First-principles data

trigonal TaMn3Ge2C2 (P3m1, No. 156) | HSE06 | calculated E_gap 0.00 eV
trigonal HfMo3C2N2 (P-3m1, No. 164) | HSE06 | calculated E_gap 0.00 eV